Computed values

Ag4CuS2 (R-3m), (0001) surface plane, 7.1 Å film / DFT (LDA) (remark: doubtful: it includes the strain energy of another functional's geometry) / specific surface energy 0.28 J/m²
SrPdAs (P63/mmc), (11-20) surface plane, 4.2 Å film / DFT-HSE06 (remark: doubtful: it includes the strain energy of another functional's geometry) / specific surface energy 1.00 J/m²
La3FeAl3Si2 (P-62m), (10-10) surface plane, 18.3 Å film / DFT-r2SCAN / specific surface energy 1.04 J/m²
MnPbTeO6 (P312), (11-20) surface plane, 10.2 Å film / WC (remark: not the ground state; doubtful: it includes the strain energy of another functional's geometry) / specific surface energy 1.16 J/m²
BaSrPtZn (R3m), (11-20) surface, 6.7 Å film / DFT-r2SCAN / specific surface energy 0.61 J/m²
KLaSSe (R3m), (11-20) surface plane, 4.3 Å film / DFT-PBEsol / specific surface energy 0.55 J/m²
Ru3Ga2Al (Cmmm), (010) surface plane, 12.7 Å film / DFT-PBEsol / specific surface energy 2.05 J/m²
PdNi5 (P-6m2), (11-20) surface plane, 6.3 Å film / EAM (force field) / specific surface energy 1.83 J/m²
Ta2AlC (R3m), (11-20) surface plane, 6.1 Å film / DFT-r2SCAN / specific surface energy 2.92 J/m²
Fe2Ir3Zn (P4/mmm), (101) surface plane, 7.8 Å film / DFT-r2SCAN (remark: doubtful: it includes the strain energy of another functional's geometry) / specific surface energy 2.13 J/m²
LiTlZnSe2 (C2/m), (010) surface plane, 8.3 Å film / DFT-HSE06 / specific surface energy 0.30 J/m²
BaPdIn (P-62m), (10-10) surface plane, 6.7 Å film / SevenNet-0 (machine-learned potential) / specific surface energy 0.33 J/m²